{"formula": "Cu", "sg": "Fm-3m", "case": "substitutional Si dopant (Si_Cu)", "xc": "RPBE on r2SCAN geometries", "remark": "not checked against measurements", "impurity formation energy of Si with μ_Si = E_bulk(Si) [eV]": -0.12}
{"formula": "monoclinic HfO2", "sg": "P2_1/c", "case": "Co interstitial defect (Co_i), charge 0, spin 1/2, about C1 symmetry, nucleus: Co with 4 O at 1.92 to 2.16 Å and 5 Hf at 2.60 to 2.75 Å, part of the defect and with the most spin", "xc": "PBEsol on HSE06 geometries", "remark": "transition-metal guests' couplings missed their lab check; the orbital term is left out, and may be large", "one-third of the trace of the ⁵⁹Co hyperfine tensor [MHz]": 10.1, "axial part (A∥ − A_iso)/2 of the ⁵⁹Co hyperfine coupling [MHz]": 135}
{"formula": "AlF-covered Ir(211)", "case": "slab area 1.09 × 10⁻¹⁴ cm² per cell", "xc": "rev-vdW-DF2", "Φ at 0.9 adsorbates per nm² [eV]": 5.94, "average QTAIM (Bader) charge per adsorbate at 0.9 nm⁻² [e]": 1.30, "Φ at 5.5 adsorbates per nm² [eV]": 5.35, "average QTAIM (Bader) charge per adsorbate at 5.5 nm⁻² [e]": 1.32, "Φ at 6.4 adsorbates per nm² [eV]": 5.70, "average QTAIM (Bader) charge per adsorbate at 6.4 nm⁻² [e]": 1.31}
{"formula": "dissociation step *CH2C(C)CHC → *CH2CCHC + *C on the (0001) facet of Ru", "xc": "optB88-vdW//rev-vdW-DF2", "remark": "the same calculation in rev-vdW-DF2 missed its lab check", "activation energy (Ea) relative to the adsorbed reactant state [eV]": 1.52}
{"formula": "AlCl3 adsorbed on bare bixbyite In2O3(111)", "case": "coverage 0.56 per nm², intact", "xc": "rev-vdW-DF2//r2SCAN+rVV10", "remark": "not checked against measurements", "ΔE_ads relative to ½ Al2Cl6(g) [eV]": -2.25}
{"formula": "the gas-phase dissociation Ti(SiMe3)Cl3 → Ti(SiMe3)Cl2 + Cl", "xc": "r2SCAN-D4//ωB97X-D3(BJ)", "remark": "not checked against measurements", "0 K bond dissociation energy [eV]": 4.72}
{"formula": "reactant complex of the gas-phase reaction CoCp(CO) + Si(OH)(NH2)3 → CoH(OSi(NH2)3)Cp(CO)", "case": "triplet; second reactant: a molecular model of a silanol on nitride; surface modeled: silicon nitride", "xc": "r2SCAN-D4//ωB97X-D3(BJ)", "remark": "not checked against measurements", "H − H(separated reactants) at 298 K [kJ/mol]": -67.3}
{"formula": "amorphous InGaZnO4", "case": "24 Zn atoms, quenched structure 7, no defects", "xc": "DFT-r2SCAN", "remark": "such values missed their lab check; a learned potential made the glass", "mean absolute ⁶⁷Zn quadrupolar coupling constant C_Q over all sites [MHz]": 21.1, "average magnitude of C_Q(⁶⁷Zn) for the 17 Zn atoms bonded to 4 O [MHz]": 21.7, "average magnitude of C_Q(⁶⁷Zn) for the 5 Zn atoms bonded to 5 O [MHz]": 19.7}
{"formula": "isolated system of one neutral lithium atom and one neutral iron atom", "case": "pair energy minus the sum of the isolated-atom energies, lowest state found", "xc": "scalar-relativistic MP2", "remark": "not checked against measurements", "pair potential V(r) at r = 1.3 Å [eV]": 3.743, "pair potential V(r) at r = 1.4 Å [eV]": 2.424, "pair potential V(r) at r = 1.5 Å [eV]": 1.497, "pair potential V(r) at r = 1.6 Å [eV]": 0.844, "pair potential V(r) at r = 1.8 Å [eV]": 0.107, "pair potential V(r) at r = 2 Å [eV]": -0.248}
{"formula": "SiH2F* → SiH2* + F* on Mo(321)", "xc": "rev-vdW-DF2", "remark": "not checked against measurements", "reaction energy with each species adsorbed separately [eV]": -0.35}
{"formula": "a-Si3N4 with 4.3 NH2/nm² and 4.3 NH/nm²", "case": "reaction [C5H7O2]* + Ru(PhEt)(Et-chd) → [C5H7O2]Ru(PhEt)* + Et-chd (Ru(PhEt)(Et-chd) = (1-ethyl-1,4-cyclohexadiene)(ethylbenzene)ruthenium) at a full inhibitor layer of acetylacetone (enol) (bound by Hacac + NH2* → C5H7O2* + NH3; 3.4 per nm²), 1.16 nm² periodic slab, gas held at 10 Pa", "xc": "transition-state theory on rev-vdW-DF2//r2SCAN+rVV10", "remark": "not checked against measurements; crowded by its periodic images; from a constrained structure, not a true saddle; its edge-sharing tetrahedra may be unusually reactive; one patch of a glass that a learned potential made; the products lie above the transition state; the slab has a lower form; with estimated vibrations", "kB T² d ln k/dT for the reaction from the adsorbed state at 250 °C [eV]": 2.22, "log10 of the forward rate constant from the adsorbed state (s⁻¹) at 250 °C": -5.9}
{"formula": "PtCl2(CO)2(a) + SiI3(a) → PtCl(CO)2(a) + SiClI3(a) step at the silicon-terminated (011) plane of PtSi (indexed with b < a < c)", "xc": "RPBE//rev-vdW-DF2", "remark": "this method puts whole depositions too far uphill; a pose with a barely broken bond is lower; a bond is so stretched that an adsorbate may be little more than its pieces", "reaction energy with each species adsorbed separately [eV]": -0.14}